Crystal & Space group & System & Theory & Computed band gap [eV] & experiment \\
\hline
α-quartz GeO2 & P3221 & (0001) surface, 7.6 Å film & PBE0@PBE & 5.2 & bulk GeO2 (hexagonal, quartz type, P3121): band gap = 6.6 eV \\